DFT results

Calculations on polar orthorhombic (Pca21) Hf0.5Zr0.5O2 with Ge on 3.12% of the cation sites (stress-free, one quasi-random Zr16Hf15GeO64 cell, uniform polarization reversal with the polar and spacer layers swapping roles) with LDA (remark: the same calculation in r2SCAN+rVV10 missed its lab check; another path to the same state is lower; real films switch at far lower fields) yield an intrinsic coercive field from max. dE/dP along the path, forward switching of 19.1 MV/cm and a homogeneous-switching coercive field from the path's steepest slope, backward of 19.1 MV/cm. With r2SCAN, we obtain for La on Hf's site next to a vacancy of O in monoclinic HfO2 (P21/c) (on the O site with 3 Hf neighbours at a mean 2.08 Å, net spin 0 μB at charge +1 and 1 μB at charge 0) (remark: this method missed its lab check) a donor level (1+/0) above E_v of 3.16 eV and a donor level (1+/0) below E_c of 1.42 eV. Calculations on the aqueous conversion of [VO(C2H5NO2)(OH)2(H2O)2]⁺ (octahedral, singlet, ligand bound by 1 carboxyl O, protonated at amine N) to [VO2(C2H5NO2)(H2O)2]⁺ (trigonal bipyramidal, singlet, ligand bound by 1 carboxyl O, protonated at amine N) (balanced by liquid water; ligand, in any protonation state: glycinate) with ωB97M-V/SMD//B3LYP-D4 with 12 explicit outer waters and a learned potential's vibrations (remark: not checked against measurements; unsure by about 10 kJ/mol) yield a Gibbs energy change under standard-state conditions at 25 °C of 14.0 kJ/mol. With optB88-vdW//rev-vdW-DF2, we obtain for AlF3 adsorbed on Mo(321) (remark: the same calculation in rev-vdW-DF2 missed its lab check) an adsorbate binding energy (negative = attractive) of -2.66 eV and a formation energy relative to Al(s), HF(g) and H2(g) of -6.72 eV. Calculations on the elementary step SiH2I* → SiH2* + I* on the Si-terminated (011) surface of MnP-type RhSi (axes b < a < c) with rev-vdW-DF2 (remark: not checked against measurements) yield a ΔE_rxn (species adsorbed separately) of -0.07 eV. With r2SCAN, we obtain for an O atom (bonded to 2 In and 1 Ga; 2.99 Å from the defect) at an O vacancy holding one H (charge -1; as H on metal; the missing O was bonded to 2 In and 1 Zn; nearest metals Zn at 1.8 Å, In at 2.3 Å, In at 2.3 Å, Ga at 3.2 Å and Ga at 3.7 Å) in amorphous InGaZnO4 of low density (4.75 g/cm³) (remark: such values missed their lab check; a learned potential made the glass; metals trap two of the electrons, and in HSE06 such forms are almost never as stable as charge +1) a C_Q (e²qQ/h) of ¹⁷O of 5.50 MHz and a quadrupole asymmetry parameter η of 0.21. Calculations on solid Os(tfac)2(CO)2 (hypothetical P-1 molecular crystal with the packing of its Ru counterpart, primitive cell with Z = 2, disorder represented by an ordered model) with r²SCAN+rVV10//rev-vdW-DF2 (remark: the same calculation in rev-vdW-DF2 missed its lab check on differences between like compounds) yield a static-lattice sublimation energy of 122.0 kJ/mol and a ΔH_sub(298 K) estimated as ΔE_static − 2RT of 117.1 kJ/mol. Calculations on the gas-phase dissociation WSCl4⁻ → WSCl3 + Cl⁻ with ωB97M-V//ωB97X-D3(BJ) (remark: not checked against measurements) yield a dissociation energy (T = 0 K) of 2.79 eV.